First-principles data

formula; space group; functional; result
CsNdZnTe3; Cmcm; r²SCAN+rVV10; "barycentre of the filled part of the Te 5s band referenced to the valence band edge Ev -10.45 eV; n(Te 5p) per atom summed over filled states 4.8; barycentre of the filled part of the Te 5p band referenced to the valence band edge Ev -1.76 eV"
ZrCoIrSn; F4̄3m, no. 216; DFT-r2SCAN; "PDOS(EF) of zirconium 4d orbitals per eV per atom of Zr 0.051; PDOS(EF) of cobalt 3d orbitals per eV per atom of Co 0.014; PDOS(EF) of iridium 5d orbitals per eV per atom of Ir 0.044; PDOS(EF) of tin 5s orbitals per eV per atom of Sn 0.001; PDOS(EF) of tin 5p orbitals per eV per atom of Sn 0.013"
Pb2CuNpS5; Cmc21; r²SCAN shifted to the HSE06 gap; "refractive index along the a axis at 589 nm 2.85; b-axis refractive index at 589 nm 3.11; index of refraction along c at a wavelength of 589 nm 3.03"
ScTi₂B₆; P6/mmm, no. 191; DFT-r2SCAN; "plasma energy 5.05 eV; √⟨v_F²⟩ 6.75 ×10⁵ m/s; bulk resistivity × electron mean free path 13.2 ×10⁻¹⁶ Ω m²; min. plasma freq. 4.72 eV; ħω_p (max) 5.21 eV; ρλ product along the best axis 12.4 ×10⁻¹⁶ Ω m²"
TlMnTeO₆; P312, no. 149; DFT-r2SCAN; N(EF) with SOC 0.22 per eV per atom
Fr2LiMoI6; Fm-3m; r²SCAN+U+rVV10; "mean Bader basin volume V_Bader of Fr 43.6 Å^3; mean Bader basin volume V_Bader of Li 4.3 Å^3; mean Bader basin volume V_Bader of Mo 16.9 Å^3; mean Bader basin volume V_Bader of I 47.6 Å^3"
BaPd₂InGa; P4/nmm, no. 129; DFT-r2SCAN; average volume per atom 23 Å3/atom
CdCl2-type cadmium bromide; -; r²SCAN+rVV10; average volume per atom 29 Å3/atom